Task: estimate the LAK result for the (100) surface plane of RbCaCl3 (rubidium calcium trichloride) (No. 127) (11.0-Å-thick slab).
Answer: ionization potential 7.47 eV

Task: estimate the PBEsol result for CuGaSe3Zr(010) surface (No. 63) (13.4-Å-thick slab).
Answer: ionization potential 4.43 eV

Q: What does r2SCAN give for ordered Mg0.5Hg0.5S(100) surface (No. 33) (10.6-Å-thick slab)?
A: The ionization potential is 6.30 eV.

Task: estimate the HSE12 result for a 2D sheet of BiCuSeTe.
Answer: ionization potential 5.50 eV

Task: estimate the HSE06 result for the (11-20) surface of Lu2O2Se (P63/mmc) (3.7 Å film).
Answer: ionization potential 6.40 eV

Task: estimate the HSEsol result for NbPt2ScSn2(100) surface (No. 31) (8.8-Å-thick slab).
Answer: ionization potential 4.30 eV

Q: What does EV93 give for a neutral Se vacancy in a sheet of In2SeS (32-atom cell) (remark: doubtful)?
A: The ionization potential is 5.29 eV.

Task: estimate the mBEEF result for Ge5Si(110) surface (No. 12) (H-passivated thin film, t = 7.6 Å).
Answer: ionization potential 5.29 eV

Task: estimate the r2SCAN+D3(BJ)-ATM result for a 2D sheet of Pd3S8V2 (No. 164) (2L).
Answer: ionization potential 6.92 eV

Task: estimate the WC result for CaK2S4Sn2(100) surface (No. 12) (19.5-Å-thick slab).
Answer: ionization potential 3.87 eV

Task: estimate the r2SCAN result for Br2Cl4Cs2Hf(100) surface (No. 12) (12.7-Å-thick slab).
Answer: ionization potential 6.35 eV

Q: What does HISS give for ordered Mg0.5Cd0.5S(100) surface (No. 115) (18.3-Å-thick slab)?
A: The ionization potential is 7.09 eV.